the first transition state in the aqueous cleavage of the Si-Si bond of SiF-Si at a corner of a ten-atom cage cut from silicon and capped with H, as on a (111) face (a cluster model of silicon) by HF with H3O⁺, 3 further explicit waters, etchant at 1 mol/L, its parts already together, associative path; at this point: Si-F forms and H transfer / ωB97M-V/SMD//B3LYP-D4 / Wiberg index of the scissile Si–Si bond to the leaving group: 0.84 / IAO-derived charge of the silicon center: 0.71 e / leaving-silicon IAO charge: 0.10 e / WBI(Si–F, forming): 0.26
second transition state in the aqueous oxidation of the Si-Si bond of SiH2(SiH3)-SiH3 (a cluster model of silicon) by HO2⁻, 4 further explicit waters, etchant at 1 mol/L, multistep oxidation; at this point: Si-O forms, Si-Si breaks, O-O breaks and H transfer / ωB97M-V/SMD//B3LYP-D4 / Wiberg index of the scissile Si–Si bond to the leaving group: 0.66 / IAO-derived charge of the silicon center: 0.08 e / leaving-silicon IAO charge: 0.69 e / WBI(Si–O, forming): 0.14